Computed values

compound & system & theory & remark & result \\
\hline
cleavage of the Si–Si bond in the Si cluster model SiH(SiH3)2-SiH3 by aqueous OH⁻ & 3 further explicit waters, etchant at 1 mol/L, associative path & ωB97M-V/SMD//B3LYP-D4 & this method missed its lab check & Gibbs free energy of TS2 (Si–Si bond cleavage) relative to the separated reactants at 25 °C 56.9 kJ/mol \\
the aqueous cleavage of the Si-O bond of Si(SiH3)3-OH (a cluster model of silicon) by F⁻ & 3 further explicit waters, etchant at 1 mol/L, associative path & r2SCAN-D4/SMD//B3LYP-D4 & this method missed its lab check; in ωB97M-V/SMD it lies below a neighboring minimum, so is no barrier from that side & Gibbs free energy of TS2 (Si–O bond cleavage with 2 H transfers) relative to the separated reactants at 25 °C 73.1 kJ/mol \\